DFT results

r²SCAN+rVV10 gives the reaction Si-N + HF → Si-F + H-N of one molecule with one Si-N bond in amorphous Si28B24N54C8H10 cell representing SiBCN with 8 at.% H (at one 1.86 Å bond picked for a low transition state, with the attacked Si bonded to 3 N and 1 C, and the leaving N to 3 Si at angles of 107° and 119° to the bond) (remark: this method missed its lab check on reaction energies; the glass is a bond-switching model; this glass's gap and easiest reactions may be those of defects; the attacked bond doesn't fully break) a free energy change of the reaction at 25 °C with every gaseous species at 1 bar of -1.68 eV, a free energy change of the reaction at 400 °C with every gaseous species at 1 bar of -1.10 eV and a free energy change of the reaction at 900 °C with every gaseous species at 1 bar of -0.34 eV.
r²SCAN+rVV10 predicts that the reaction Si-H + HCl → Si-Cl + H2 of one molecule with one Si-H bond in amorphous hydrogenated silicon carbide (a-SiC:H) containing 42 at.% hydrogen (Si40C44H60 model) (at one 1.48 Å bond picked as typical, with the attacked Si bonded to H at 1.48, C at 1.85, C at 1.87 and C at 1.89 Å, and the leaving H to 1 Si) (remark: this method missed its lab check on reaction energies; the glass is a bond-switching model) has a change in Gibbs free energy for reaction plus byproduct release to the gas at 1 bar per gaseous species and 25 °C of -0.52 eV, a change in Gibbs free energy for reaction plus byproduct release to the gas at 1 bar per gaseous species and 400 °C of -0.42 eV and a change in Gibbs free energy for reaction plus byproduct release to the gas at 1 bar per gaseous species and 900 °C of -0.31 eV.
r²SCAN+rVV10 gives the reaction Hf-N + NH3 → Hf-NH2 + H-N of one molecule with one Hf-N bond in amorphous Hf2Si2O5N2 (at one 2.38 Å bond picked as typical, with the attacked Hf bonded to 4 O and 2 N, and the leaving N to 2 Si and 2 Hf at angles of 94°, 96° and 141° to the bond) (remark: this method missed its lab check on reaction energies; a learned potential made the glass; other bonds change too; the search is unsure in glasses with a metal) a free energy change of the reaction at 25 °C with every gaseous species at 1 bar of 1.19 eV, a free energy change of the reaction at 400 °C with every gaseous species at 1 bar of 1.84 eV and a free energy change of the reaction at 900 °C with every gaseous species at 1 bar of 2.66 eV.
r²SCAN+rVV10 gives the reaction Si-CH3 + NH3 → Si-NH2 + CH4 of one molecule with one Si-CH3 bond in organosilicate glass (SiCOH) with one methyl group to three Si (modelled as Si30C10O55H30) (at one 1.83 Å bond picked as typical, with the attacked Si bonded to 3 O and 1 C, and the leaving C to 3 H and 1 Si at angles of 108°, 112° and 113° to the bond) (remark: this method missed its lab check on reaction energies; the glass is a bond-switching model) a change in Gibbs free energy for reaction plus byproduct release to the gas at 1 bar per gaseous species and 25 °C of -0.65 eV, a change in Gibbs free energy for reaction plus byproduct release to the gas at 1 bar per gaseous species and 400 °C of -0.63 eV and a change in Gibbs free energy for reaction plus byproduct release to the gas at 1 bar per gaseous species and 900 °C of -0.59 eV.
r²SCAN+rVV10 gives the reaction Si-CH3 + H2 → Si-H + CH4 of one molecule with one Si-CH3 bond in organosilicate glass (SiCOH) with CH3/Si = 1 (Si22C22O33H66 model) (at one 1.85 Å bond picked for a low transition state, with the attacked Si bonded to 2 O and 2 C, and the leaving C to 3 H and 1 Si at angles of 111°, 111° and 113° to the bond) (remark: this method missed its lab check on reaction energies; the glass is a bond-switching model) a change in Gibbs free energy for reaction plus byproduct release to the gas at 1 bar per gaseous species and 25 °C of 0.06 eV, a change in Gibbs free energy for reaction plus byproduct release to the gas at 1 bar per gaseous species and 400 °C of 0.02 eV and a change in Gibbs free energy for reaction plus byproduct release to the gas at 1 bar per gaseous species and 900 °C of 0.02 eV.
r²SCAN+rVV10 gives the reaction Si-N + CH3OH → Si-OCH3 + H-N of one molecule with one Si-N bond in hydrogenated amorphous silicon carbon nitride (SiCN:H) with 39 at.% H (model composition Si36N22C28H54) (at one 1.77 Å bond picked for a low transition state, with the attacked Si bonded to 2 N and 2 C, and the leaving N to 1 H and 2 Si at angles of 116° and 118° to the bond) (remark: this method missed its lab check on reaction energies; the glass is a bond-switching model; the attacked bond doesn't fully break) a free energy change of the reaction at 25 °C with every gaseous species at 1 bar of -0.16 eV, a free energy change of the reaction at 400 °C with every gaseous species at 1 bar of 0.52 eV and a free energy change of the reaction at 900 °C with every gaseous species at 1 bar of 1.39 eV.
r²SCAN+rVV10 predicts that the reaction Si-O + HCl → Si-Cl + H-O of one molecule with one Si-O bond in Si2N2O (amorphous) (at one 1.63 Å bond picked for a low transition state, with the attacked Si bonded to 3 O and 1 N, and the leaving O to 2 Si at an angle of 122° to the bond) (remark: this method missed its lab check on reaction energies; a learned potential made the glass; the attacked bond doesn't fully break) has a free energy change of the reaction at 25 °C with every gaseous species at 1 bar of 0.60 eV, a free energy change of the reaction at 400 °C with every gaseous species at 1 bar of 1.19 eV and a free energy change of the reaction at 900 °C with every gaseous species at 1 bar of 1.96 eV.
r²SCAN+rVV10 predicts that the reaction Si-O + H2O → Si-OH + H-O of one molecule with one Si-O bond in a-SiO2 with OH:Si = 1:6 (Si36O75H6 cell) (at one 1.61 Å bond picked as typical, with the attacked Si bonded to 4 O, and the leaving O to 2 Si at an angle of 171° to the bond) (remark: this method missed its lab check on reaction energies; the glass is a bond-switching model) has a free energy change of the reaction at 25 °C with every gaseous species at 1 bar of 0.41 eV, a free energy change of the reaction at 400 °C with every gaseous species at 1 bar of 1.00 eV and a free energy change of the reaction at 900 °C with every gaseous species at 1 bar of 1.74 eV.